First-principles data

Formula; Symmetry; System; Functional; Remark; Result; observed
ilmenite NaBiO3; R-3; (0001) surface, against: water; HSE06, with the vacuum from r²SCAN; -; "ionization energy I from DFT-HSE06 6.90 eV; HSE06 electron affinity 4.25 eV"; -
Ca2(H2PO4)(PO4); C2; -; r2SCAN; -; "ρ 3.01 g/cc; formation energy with respect to competing phases 43 meV per atom; crystal binding energy relative to isolated atoms 5.29 eV/atom"; Ca2(H2PO4)(PO4) (monetite, P-1): density = 2.929 g/cm³ (specific gravity)
TiP2; Pnma; (210) surface, another cut; r2SCAN; -; surface energy γ 1.1 J/m^2; -
indium orthoarsenate; I41/amd; -; r²SCAN+rVV10; -; heat of formation -1.6 eV/atom; InAsO4 (phase not stated): formation enthalpy = -233.8 kcal/mol (298 K)
AsH3 at a Ge dimer site on −2%-strained Si(100); -; -; PySCF (PBE-D3); -; "binding energy of the intact adsorbate 0.661 eV; hydrogen transfer barrier ΔE‡ 0.404 eV; BE of the dissociated adsorbate 2.10 eV; dissociation exothermicity 1.44 eV"; -
AlN doped to 10^17.9 cm⁻³ with magnesium and grown at 650 °C in 10^0 bar of hydrogen with the anion chemical potential a fraction 1 of the way from the anion-poor to the anion-rich limit; -; -; VASP (PBEsol with hybrid band edges); hydrogen from H2 or its compound with the anion, whichever gives it the lower chemical potential; acceptor level EA 1.22 eV; -
Ca26PdS27 (calcium palladium sulfide); I4/mmm; -; r2SCAN; -; heat of formation -2.4 eV/atom; -
Ir electrode on −1%-strained, BO2-terminated BaZrO3 surface-modified with Ti; -; -; our DFT code (LDA); -; "dead-layer EOT 0.370 Å of SiO₂; separation work 3.93 J/m^2"; -
Ti2ZnN MAX phase(10-12); -; -; r2SCAN; -; surface energy γ 2.1 J/m^2; -
10^19.5 cm⁻³ Ta-doped WS2 from growth at 900 °C and anion share 0.75; -; -; VASP (PBEsol with hybrid band edges); -; "log₁₀(p/cm⁻³) 18.14; supersaturation in energy terms -0.615 eV"; -
Zr4Cu7Al4; Pm; -; r2SCAN; -; heat of formation -0.3 eV/atom; -
Ra-Al compound RaAl4; I4/mmm; -; r2SCAN; -; "ρ 4.49 g/cc; formation energy with respect to competing phases -81 meV per atom; crystal binding energy relative to isolated atoms 3.35 eV/atom; density of states at the Fermi energy 0.23 per eV per atom"; -
germanium(II) iodide(11-20); R-3; -; r²SCAN+D4; -; surface energy γ 0.1 J/m^2; -
Tl2WO4; P-3m1; -; HSE06; -; theoretical minimum direct band gap 4.24 eV; -
Ni2ZnGe2 (nickel zinc germanide); P-3m1; -; r2SCAN; -; magnetic moment per atom 0.0 μB/atom; -
H|Ge4|H with 5.5×10¹² holes per cm²; -; -; Quantum ESPRESSO (PBE, charged gate); -; "Stark shift of Eg -34 meV; VG -0.169 V"; -
Li2CeN2 (lithium cerium nitride); P-3m1; -; r²SCAN+rVV10; -; atomic volume 12 A^3/atom; -
LiTa2O6 (lithium tantalum oxide); Cmmm; -; r2SCAN; -; "ρ 7.09 g/cc; crystal binding energy relative to isolated atoms 6.54 eV/atom"; -
LaClF2; Cmcm; -; r2SCAN; -; heat of formation -3.9 eV/atom; -
Np3Ge5Si2; Cmmm; -; r2SCAN; -; "ρ 9.33 g/cc; formation energy with respect to competing phases 53 meV per atom; crystal binding energy relative to isolated atoms 4.60 eV/atom; density of states at the Fermi energy 0.45 per eV per atom"; -
Ba2MnIrSi2 (barium manganese iridium silicide); P-4m2; -; r2SCAN; -; "ρ 5.68 g/cc; crystal binding energy relative to isolated atoms 4.56 eV/atom; density of states at the Fermi energy 0.38 per eV per atom"; -
InP with 1×10¹³ cm⁻³ Ge at +0.6% strain; -; -; VASP (r²SCAN); the next with an even envelope; splitting ΔE to the next level 29.6 meV; -
ordered PbI1.5Br0.5; P3m1; -; r²SCAN+rVV10; -; heat of formation -0.8 eV/atom; -
Sr-Rh-Ga compound SrRhGa; P213; -; r²SCAN+rVV10; -; magnetic moment per atom 0.0 μB/atom; -